DFT results

When a vertical GaSe/BiBrTe heterostructure of monolayers is calculated with r2SCAN+rVV10 with HSE06 band edges (remark: this method failed a lab check: barrier for holes), the VBO (BiBrTe − GaSe) is 0.432 eV.
We ran r2SCAN on the (120) surface of Hf3ZrO8 in P2 and found that its surface formation energy is 1.6 J m-2.
We ran r2SCAN+rVV10 on Fddd InOF(101) grown on P213 FeSi(110) and found that its work of separation (WoS) is 1.69 J m-2, its shortest interfacial contact distance is 1.66 Å and its interfacial dipole is 0.132 eV.
When Cc Cu2SnS3(010) grown on Fd-3m Si(110) is calculated with r2SCAN+rVV10, the work of separation (WoS) is 2.33 J m-2, the shortest interfacial contact distance is 2.23 Å and the interfacial dipole is 0.201 eV.
We ran r2SCAN+rVV10 on I41/amd Sn(100) on Fm-3m Cu(111) and found that its work of separation (WoS) is 2.15 J m-2, its shortest interfacial contact distance is 2.56 Å and its work function difference (Sn minus Cu) is -0.703 eV.
We ran r2SCAN+rVV10 on Pm-3m MgPd(100) grown on P41212 SiO2(001) and found that its shortest interfacial contact distance is 2.01 Å.
When the Al2O3/Sn3Zn interface is calculated with r2SCAN (remark: a learned potential made the glass; this method failed a lab check: effective work function on HfO₂), the metal gate effective work function is 4.09 eV.
When TiAl(101) in contact with rock salt-structured KBr(001) is calculated with r2SCAN+rVV10 with HSE06 band edges, the n-type Schottky barrier is 1.46 eV.
When P63/mmc AgAlO2(10-10) grown on Pnnm CaCl2(010) is calculated with r2SCAN+rVV10, the work of separation (WoS) is 0.726 J m-2, the shortest interfacial contact distance is 2.37 Å and the interfacial dipole is -1.83 eV.
We ran r2SCAN+rVV10 with HSE06 band edges on P21/m PbTi3O7(001) on Fd-3m Si(111) and found that its VBO (PbTi3O7 − Si) is -2.36 eV and its CBO (PbTi3O7 − Si) is -0.186 eV.
When P63/mmc Re(0001) grown on I-42d CuGaS2(103) is calculated with r2SCAN+rVV10 (remark: this method failed a lab check: work of separation), the work of separation (WoS) is 2.34 J m-2.
When amorphous Zr0.7Si0.3O2 on 4H-SiC is calculated with r2SCAN (remark: a learned potential made the glass), the volumetric mass density of the gate dielectric is 4.33 g/cm³ and the ε_inf (insulator) is 3.73.